decomposition of surface-bound RuO₃ to surface-bound RuO₂ and O on Ru(0001) with 5.9 coadsorbed N atoms per nm², 1.02 nm² cell; rev-vdW-DF2; Ru-O distance in the transition state (breaking bond) 2.33 Å; magnitude of the transition state's imaginary frequency (rigid slab) 214 cm-1; net Bader charge on the adsorbate in the transition state -0.95 e; zero-point correction to the forward barrier -0.02 eV